Computed values

With HSE06 hybrid DFT, we obtain for NbCaB4 (#191) a mean atomic volume of 10.4 Å³ per atom. With DFT (PBEsol), we obtain for Cu2ScLaO4 (#164) a mean atomic volume of 15.3 Å³ per atom.